Simulation summary

Cu3TaTe4 (100) (No. 121) / r²SCAN+rVV10 / ionization potential: 5.33 eV
InSbTe3 (11-20) (No. 160) / the study of adsorption in HSE06 (starting from r²SCAN+rVV10's structures) / CO adsorption energy (HSE06): -0.05 eV
Zr3GaC2 (No. 194), single aluminum impurity atom / r2SCAN / Al solution enthalpy: -0.43 eV / enthalpy of solution of Al at saturation: 0.18 eV / Al-induced volume change per dopant atom: 1.3 Å^3
Sc3Ni2 (11-26) (No. 148), NM calculation / r2SCAN / E_vac − E_F: 3.49 eV
Tc2Co3Al (No. 65) / r2SCAN / maximum local magnetic moment: 1.81 μ_B / saturation magnetisation μ_0M_s: 1.13 T / abs(P(E_F)): 19 % / lowest energy among non-FM spin configurations, referenced to FM: 31 meV per magnetic atom
Mg2Mn2Nb2O9 (P-3c1) / r2SCAN / formation enthalpy: -2.72 eV/atom
ordered ZnTe0.5Se0.5 (No. 160), point defect Ag_{i} / r²SCAN+rVV10 / volume occupied by a single inserted Ag atom: 19.1 Å^3
LuWO4 (No. 13) / r²SCAN+rVV10 / mean atomic volume: 11.6 Å³/atom
Cu23Ag17 (P1) / revTPSS / formation enthalpy: 0.10 eV/atom
NaTl-type LiGa (110) / r2SCAN / E_vac − E_F: 3.95 eV
TbAgSe2 (No. 109) / rev-vdW-DF2 (remark: 4f moments left out) / net magnetization: 0.00 μB/atom
Ba3YCr4(PO4)8 (No. 5) / r²SCAN+U / formation enthalpy: -2.72 eV/atom